Simulation summary

At the optB88-vdW//r2SCAN+rVV10 level, the reaction RuO3(OH)* + H2 → RuHO3* + H2O on TiN(111), with a full layer of O in the places of the next N, and H on one O in three, carrying the product of O-H* + RuO4 → O* and (RuO4·H)* (0.93 nm² cell) (remark: not checked against measurements; a higher saddle may lie on the way; the reference surface relaxed to a lower form) shows a transition-state energy (relative to the separated reactants) of 0.23 eV.